Calculated properties

MgZn8 (I4/mmm, tetragonal) by HSE12s => DOS near EF (about ±0.2 eV) 0.266 states/eV per atom
NaAlHf2O6 (R3) by PBEsol => calculated band gap Eg 5.05 eV
PdSi2 (Pnnm) by TM => E_form -0.27 eV/atom
GeN2Na2 (I4/mmm, tetragonal), -1.5% biaxial strain parallel to (100) by HSEsol (remark: without LO-TO splitting) => highest optical phonon frequency at Γ 1028 cm⁻¹
HfZr2VN4 (I4/mmm) by r²SCAN (remark: not the ground state) => ρ_calc 8.506 g/cm³, mean nearest-neighbor separation 2.243 Å, cell length a 4.512 Å, unit-cell edge length c 8.973 Å, ⟨d⟩ from the V site to its 6 NNs 2.252 Å
CsAuF6 (R-3m), -0.5% biaxial strain in the (0001) plane by PET-MAD-S 1.6 (machine-learned potential) => lowest zone-centre optic mode frequency (negative when imaginary) -59.95 cm⁻¹
Cd3Mn2SeTe4 (I-4m2, tetragonal), at the lattice parameters of Cd3Zn2SeTe4 by r²SCAN => lowest zone-centre optic mode frequency (negative when imaginary) 26.56 cm⁻¹
Al8PAs5Sb2 (R3m) by HSE12+SOC => calculated band gap Eg 1.08 eV
ordered CdSe0.5Te0.5 (I-42d, tetragonal) by LDA => calculated band gap Eg 0.34 eV
F6KTa (Fm-3m, cubic) by LDA (remark: doubtful) => hole effective mass (harmonic mean over directions) 9.322 m0
GeSiTi (C2/m, monoclinic), at the lattice parameters of MoGeSi by HSE06 => calculated band gap Eg 0.00 eV
B3P2Sb (P3m1) by r²SCAN => cell volume per atom 13.8 Å³ per atom